Compound, Symmetry, Case, Theory, Remark, Substitution energy [eV]
W₂Ir₅Pt, Amm2, "Ag(Ir) (site 2 of 3), 1 in 20", r²SCAN+SOC, doubtful: it includes the strain energy of another functional's geometry, 1.93
ZrGaAl₂, P4/mmm, "Sc(Zr), 1 in 8", MS-B86bl, -, 0.02
Zr₈C₅N₃, R3̄m, "B(C) (site 2 of 3), 1 in 10", SOGGA, doubtful: it includes the strain energy of another functional's geometry, 0.87
Y₂IrGa₃, P6₃/mmc, "Si(Ga), 1 in 18", PBEsol, -, 0.17
double perovskite La₂ZnTiO₆, -, "Hf(La), 1 in 8", PBEsol, doubtful: two programs disagree under PBEsol, 2.12
CuCoAs, P4/nmm, "Sn(As), 1 in 8", r2SCAN, -, 0.89
Sc₂AsTe, R3̄m, "Se(Te), 1 in 7", PBEsol, -, -0.77
perovskite CaSnO₃, -, "P(O) (next to 2 Ca and 2 Sn), 1 in 24", PBEsol, -, 6.64
A15 Ta3Au, Pm-3n, "In substituting for Au, 1 in 8", PET-OMAD-S (machine-learned potential), -, 0.71
Ta₂MoN₃, P6̄m2, "C(N) (next to 6 Ta), 1 in 12", r2SCAN, -, 0.83
Co₆Hf₂ZrSi₆, Fmmm, "Ga(Si) (site 2 of 2), 1 in 18", r2SCAN, -, 1.18
InS, Pnnm, "Si(S), 1 in 16", r²SCAN+rVV10, -, 3.35
IrCo14Ni, P4/mmm, "Ga substituting for Co (site 5 of 5), 1 in 28", PBEsol, -, -0.63
BaWN₃, P1, "S(N) (site 5 of 6), 1 in 18", r²SCAN+rVV10, -, 0.37
TiWMo₂Co₁₂, P6̄m2, "Ta(Mo), 1 in 6", PBEsol, -, -0.67
GeSi11, C222, "Sn substituting for Ge, 1 in 4", r²SCAN+rVV10, doubtful: it includes the strain energy of another functional's geometry, 0.54
A15 Nb3Sn, Pm-3n, "Sb substituting for Sn, 1 in 8", r2SCAN, -, -0.54
Sr₃Mg₂, P4/mbm, "La(Sr) (14-fold site), 1 in 24", PBEsol, -, 0.57
Hf₂ZrSnSe₈, P2/m, "As(Se) (site 3 of 4), 1 in 16", r²SCAN+D3(BJ)-ATM, -, 1.85
double perovskite Sr₂AlNbO₆, -, "Ir(Al), 1 in 4", vdW-DF-cx, doubtful: it includes the strain energy of another functional's geometry, 6.64
La₂Zn₅Sn, P2₁/m, "Ba(La) (15-fold site), 1 in 8", PET-OMat-S (machine-learned potential), -, 1.30
MoIr₃, P6₃/mmc, "Fe(Ir), 1 in 18", HSE06, -, 0.45
keatite (SiO₂), -, "Pd(Si) (site 1 of 2), 1 in 12", r²SCAN+rVV10, -, 10.79
β-InSe, -, "Mn(In), 1 in 16", r²SCAN+D3(BJ), -, 0.49
MnGa, R-3m, "Fe substituting for Mn (site 1 of 3), 1 in 13", MACE-MPA-0 (machine-learned potential), -, 0.04
Ca₂Zn₄Ga₃Al, C222, "Pb(Ga) (5-fold site), 1 in 9", PBEsol, -, 0.66
Tl₂MoO₄, C2, "W(Mo), 1 in 4", HSE06, -, -0.58
AgAl₆, R3̄m, "Pb(Ag), 1 in 4", r²SCAN+SOC, -, 1.66
Sc₂MoAl₃, R3̄m, "Nb(Sc), 1 in 16", r2SCAN, -, 0.65
Fe2Co, P-3m1, "Ni substituting for Co, 1 in 9", BEEF-vdW, doubtful: it includes the strain energy of another functional's geometry, 0.35
BaHf₄S₈, R3̄m, "Cl(S) (site 2 of 2), 1 in 16", PBEsol, -, 0.37
Sr2Ni4SnAs3, P-4m2, "Pb substituting for Sn, 1 in 4", HSE06, -, 0.69